Simulation summary

DFT-r2SCAN predicts that interstitial Au in a-SiN:H with 20 at.% H (net charge +1, mean of the cells) (remark: not checked against measurements; the glass is a bond-switching model; the guest binds to a flaw of the glass in some cells) has a diffusion barrier for 10 Å of travel starting at the global-minimum site of 2.26 eV. DFT-r2SCAN predicts that magnesium interstitial in amorphous Nb2O5 (net charge +2, mean of the cells) (remark: not checked against measurements; a learned potential made the glass) has a diffusion barrier for 10 Å of travel starting at the global-minimum site of 1.63 eV. DD-PBE0 on r2SCAN geometries predicts that rhodium interstitial in amorphous MgSiO3 (net charge +1, mean of the cells) (remark: not checked against measurements; a learned potential made the glass; an electronic state is unsure; the glass settles at the lowest site, which raises the barrier) has a diffusion barrier for 10 Å of travel starting at the global-minimum site of 2.22 eV. DFT-r2SCAN predicts that nickel interstitial in amorphous Y2Si2O7 (net charge 0, mean of the cells) (remark: not checked against measurements; a learned potential made the glass; may be too low, as a lower state was found) has a diffusion barrier for 10 Å of travel starting at the global-minimum site of 1.75 eV.